DFT results

At the harmonic phonons in HSE06 (as a correction to r²SCAN's) level, Sr2Ge (distrontium germanide) (Fm-3m) (element: Ge) shows a per-axis RMS thermal displacement of Ge atoms at 0 K from HSE06 of 0.0474 Å and a per-axis RMS thermal displacement of Ge atoms at 298 K from HSE06 of 0.1082 Å.